TaIrGe (F-43m) (+1% biaxial strain in the (110) plane) was studied in rSCAN, where its strain energy equals 3.732 meV atom⁻¹ and its average in-plane stress (σxx + σyy)/2 (tensile > 0) equals 3.440 GPa.
O7P2Sr2 (C2/m) was studied in HSE06, where its calculated smallest valence-to-conduction band gap at the same k-point equals 7.018 eV.
Within PBEsol, Al2TaW (Cmmm) is found to have a lowest zone-centre optic mode frequency (negative when imaginary) of 45.74 cm-1.
WAlO4 (C2/m) was studied in TM, where its enthalpy of formation equals -2.53 eV atom⁻¹.
stannite CdCu2GeSe4 ([100] axis strained uniaxially by -0.8%) was studied in AM05, where its V/N equals 23.5 A^3/atom.
Within HSE06, AuMgSe4Zn2 (I-42m) (under biaxial strain of +2.4% in the (001) plane, other dimensions fixed) is found to have a lowest zone-centre optic mode frequency (negative when imaginary) of 39.47 cm-1.
AsIn2P (R3m) (biaxially strained by +3% in the (0001) plane) was studied in PET-OMat-S (machine-learned potential), where its lowest zone-centre optic mode frequency (negative when imaginary) equals 38.99 cm-1.
AuGeMn2 (P4/mmm) was studied in HSE03, where its lowest zone-centre optic mode frequency (negative when imaginary) equals 56.46 cm-1.